First-principles data

Ag2CrF6 (P-1) was studied in r2SCAN+U, where its stiffness matrix element C44 equals 16.1 GPa, its stiffness matrix element C55 equals 7.0 GPa, its stiffness matrix element C66 equals 25.5 GPa, its stiffness matrix element C14 equals -0.5 GPa, its stiffness matrix element C15 equals 7.7 GPa and its stiffness matrix element C16 equals -6.0 GPa.
Within r2SCAN+rVV10, gratonite Pb9As4S15 is found to have a stiffness matrix element C11 of 63.7 GPa, a stiffness matrix element C12 of 23.8 GPa, a stiffness matrix element C13 of 25.2 GPa, a stiffness matrix element C33 of 45.5 GPa, a stiffness matrix element C44 of 18.1 GPa and a stiffness matrix element C14 of -6.4 GPa.
Sr2MgPd3Sn4 (P-4m2) was studied in r²SCAN, where its stiffness matrix element C11 equals 104 GPa, its stiffness matrix element C12 equals 38.4 GPa, its stiffness matrix element C13 equals 61.6 GPa, its stiffness matrix element C33 equals 102 GPa, its stiffness matrix element C44 equals 24.5 GPa and its stiffness matrix element C66 equals 22.9 GPa.
Y2MnInC (P4/mmm, #123) was studied in r²SCAN, where its stiffness matrix element C11 equals 190 GPa, its stiffness matrix element C12 equals 15.8 GPa, its stiffness matrix element C13 equals 53.2 GPa, its stiffness matrix element C33 equals 166 GPa, its stiffness matrix element C44 equals 73.0 GPa and its stiffness matrix element C66 equals 36.3 GPa.
Sb2S3 (P-1, #2) was studied in r2SCAN+rVV10, where its stiffness matrix element C44 equals 7.8 GPa, its stiffness matrix element C55 equals 4.2 GPa, its stiffness matrix element C66 equals 13.1 GPa, its stiffness matrix element C14 equals -0.2 GPa, its stiffness matrix element C15 equals -1.9 GPa and its stiffness matrix element C16 equals -1.3 GPa.
Ba2ZnBi2 (Ibam, #72) was studied in r2SCAN+rVV10, where its stiffness matrix element C11 equals 65.4 GPa, its stiffness matrix element C12 equals 16.8 GPa, its stiffness matrix element C13 equals 16.2 GPa, its stiffness matrix element C22 equals 71.6 GPa, its stiffness matrix element C23 equals 11.6 GPa and its stiffness matrix element C33 equals 70.7 GPa.
Ni2Rh3Pt4 (C2/m, #12) was studied in r²SCAN, where its stiffness matrix element C46 equals 4.1 GPa.
Ba7In10 (R-3m, #166) was studied in r²SCAN, where its stiffness matrix element C11 equals 57.4 GPa, its stiffness matrix element C12 equals 15.6 GPa, its stiffness matrix element C13 equals 16.1 GPa, its stiffness matrix element C33 equals 54.4 GPa, its stiffness matrix element C44 equals 14.3 GPa and its stiffness matrix element C14 equals -0.9 GPa.
Within r²SCAN, Ta2Ir2AlSb (I-42d, #122) is found to have a stiffness matrix element C11 of 300 GPa, a stiffness matrix element C12 of 151 GPa, a stiffness matrix element C13 of 149 GPa, a stiffness matrix element C33 of 296 GPa, a stiffness matrix element C44 of 97.5 GPa and a stiffness matrix element C66 of 98.1 GPa.
BiAlSe (P2_1/m, #11) was studied in r2SCAN+rVV10, where its stiffness matrix element C44 equals 20.0 GPa, its stiffness matrix element C55 equals 7.5 GPa, its stiffness matrix element C66 equals 10.1 GPa, its stiffness matrix element C15 equals 0.9 GPa, its stiffness matrix element C25 equals -4.7 GPa and its stiffness matrix element C35 equals -5.7 GPa.
Cu(BF4)F (P4/n, #85) was studied in r²SCAN, where its stiffness matrix element C11 equals 54.0 GPa, its stiffness matrix element C12 equals 52.3 GPa, its stiffness matrix element C13 equals 11.9 GPa, its stiffness matrix element C33 equals 216 GPa, its stiffness matrix element C44 equals 23.3 GPa and its stiffness matrix element C66 equals 13.1 GPa.
Within r²SCAN, Ag2CrO5 (C2/c, #15) is found to have a stiffness matrix element C46 of -8.9 GPa.
TaPd2Au2 (C2/m, #12) was studied in r²SCAN, where its stiffness matrix element C46 equals -2.3 GPa.
PtTiF6 (C2/m, #12) was studied in r2SCAN+rVV10, where its stiffness matrix element C44 equals 32.7 GPa, its stiffness matrix element C55 equals 16.9 GPa, its stiffness matrix element C66 equals 17.8 GPa, its stiffness matrix element C15 equals -4.0 GPa, its stiffness matrix element C25 equals -14.4 GPa and its stiffness matrix element C35 equals -6.9 GPa.
Within r2SCAN+U, LiNiO2 (C2/m, #12) is found to have a stiffness matrix element C44 of 67.2 GPa, a stiffness matrix element C55 of 54.6 GPa, a stiffness matrix element C66 of 94.6 GPa, a stiffness matrix element C15 of 15.6 GPa, a stiffness matrix element C25 of -7.0 GPa and a stiffness matrix element C35 of 6.0 GPa.
Within r²SCAN, HfTa2C3 (Immm) is found to have a stiffness matrix element C44 of 196 GPa, a stiffness matrix element C55 of 273 GPa and a stiffness matrix element C66 of 197 GPa.
BiNiO(AsO4) (P-1, #2) was studied in r2SCAN+U, where its stiffness matrix element C11 equals 139 GPa, its stiffness matrix element C12 equals 49.4 GPa, its stiffness matrix element C13 equals 46.1 GPa, its stiffness matrix element C22 equals 154 GPa, its stiffness matrix element C23 equals 47.7 GPa and its stiffness matrix element C33 equals 135 GPa.
ScPd6Ag (P4/mmm) was studied in r²SCAN, where its stiffness matrix element C11 equals 189 GPa, its stiffness matrix element C12 equals 145 GPa, its stiffness matrix element C13 equals 140 GPa, its stiffness matrix element C33 equals 196 GPa, its stiffness matrix element C44 equals 75.0 GPa and its stiffness matrix element C66 equals 78.7 GPa.
AgCrHfS4 (P2/m, #10) was studied in r²SCAN, where its stiffness matrix element C46 equals 3.7 GPa.
Mn2CoGa (Imm2, #44) was studied in r²SCAN, where its stiffness matrix element C44 equals 46.9 GPa, its stiffness matrix element C55 equals 129 GPa and its stiffness matrix element C66 equals 130 GPa.
Y6AsP5 (C2/m, #12) was studied in r²SCAN, where its stiffness matrix element C46 equals 17.1 GPa.
MnFeAl2 (Pmmm, #47) was studied in r²SCAN, where its stiffness matrix element C11 equals 235 GPa, its stiffness matrix element C12 equals 86.9 GPa, its stiffness matrix element C13 equals 49.2 GPa, its stiffness matrix element C22 equals 146 GPa, its stiffness matrix element C23 equals 90.7 GPa and its stiffness matrix element C33 equals 214 GPa.
Sr3Ca7 (C2/m) was studied in r²SCAN, where its stiffness matrix element C46 equals 0.1 GPa.
Ag4AuF5 (Immm, #71) was studied in r²SCAN, where its stiffness matrix element C44 equals 4.1 GPa, its stiffness matrix element C55 equals 3.4 GPa and its stiffness matrix element C66 equals 21.6 GPa.
Within r²SCAN, Sr7Ag2Au2 (Imm2, #44) is found to have a stiffness matrix element C11 of 39.2 GPa, a stiffness matrix element C12 of 22.1 GPa, a stiffness matrix element C13 of 20.7 GPa, a stiffness matrix element C22 of 33.7 GPa, a stiffness matrix element C23 of 15.8 GPa and a stiffness matrix element C33 of 33.0 GPa.
Within r²SCAN, ScMgCu4Ga2 (P4/mmm) is found to have a stiffness matrix element C11 of 187 GPa, a stiffness matrix element C12 of 46.6 GPa, a stiffness matrix element C13 of 98.0 GPa, a stiffness matrix element C33 of 137 GPa, a stiffness matrix element C44 of 60.4 GPa and a stiffness matrix element C66 of 18.0 GPa.
Ba3MoO6 (C2/m, #12) was studied in r²SCAN, where its stiffness matrix element C46 equals -12.1 GPa.
Within r²SCAN, Sc2Ge5 (Pmmn, #59) is found to have a stiffness matrix element C11 of 180 GPa, a stiffness matrix element C12 of 62.6 GPa, a stiffness matrix element C13 of 43.6 GPa, a stiffness matrix element C22 of 155 GPa, a stiffness matrix element C23 of 55.8 GPa and a stiffness matrix element C33 of 125 GPa.
Ta2RuPdSn2 (I-42d, #122) was studied in r²SCAN, where its stiffness matrix element C11 equals 252 GPa, its stiffness matrix element C12 equals 129 GPa, its stiffness matrix element C13 equals 130 GPa, its stiffness matrix element C33 equals 256 GPa, its stiffness matrix element C44 equals 77.6 GPa and its stiffness matrix element C66 equals 76.2 GPa.
CaV2O5 (Cmcm, #63) was studied in r2SCAN+U (remark: elastically unstable), where its stiffness matrix element C11 equals 148 GPa, its stiffness matrix element C12 equals 50.2 GPa, its stiffness matrix element C13 equals 87.8 GPa, its stiffness matrix element C22 equals 123 GPa, its stiffness matrix element C23 equals 63.0 GPa and its stiffness matrix element C33 equals 161 GPa.
Within r²SCAN, ZrTiO4 (P1, #1) is found to have a stiffness matrix element C11 of 335 GPa, a stiffness matrix element C12 of 138 GPa, a stiffness matrix element C13 of 155 GPa, a stiffness matrix element C22 of 291 GPa, a stiffness matrix element C23 of 104 GPa and a stiffness matrix element C33 of 358 GPa.
Within r²SCAN, Sc2Rh4GeSi (Amm2, #38) is found to have a stiffness matrix element C11 of 352 GPa, a stiffness matrix element C12 of 119 GPa, a stiffness matrix element C13 of 135 GPa, a stiffness matrix element C22 of 227 GPa, a stiffness matrix element C23 of 128 GPa and a stiffness matrix element C33 of 250 GPa.